An In atom (bonded to 6 O; 3.97 Å from the defect) at interstitial H (charge -1; as a hydroxyl; nearest metals Ga at 2.4 Å, In at 2.7 Å, Ga at 3.0 Å, Ga at 3.3 Å and Ga at 3.4 Å) in amorphous multicomponent oxide with In, Ga and Zn cations in a mole ratio of 1:4:1 was studied in HSE06 on r2SCAN geometries (remark: such values missed their lab check, which had only other elements; a learned potential made the glass; metals trap two of the electrons, and in HSE06 such forms are almost never as stable as charge +1; includes a lasting rearrangement of the glass), where its nuclear quadrupole interaction constant C_Q(¹¹⁵In) equals -151 MHz. Within rev-vdW-DF2, the reaction Ir(CH2CHCHCH2)(Cp)* + O* → Ir(CH2CHCCH2)(Cp)* + OH* on Ir(211) (remark: the barrier may be far too high, as the path may not begin at the reactant's lowest pose) is found to have a net charge on the adsorbate at the saddle point (Bader partitioning) of -0.75 e and a change in forward activation energy on including zero-point energy of -0.16 eV.